Computed values

Calculations on the (10-10) surface plane of La2CaTe3 (P-3m1) (11.7 Å thick layer) with DFT-LDA yield a work function φ of 3.48 eV.